Zr3Nb2MnGe3 (space group Pmmn), (001) surface by r2SCAN → work function 3.2 eV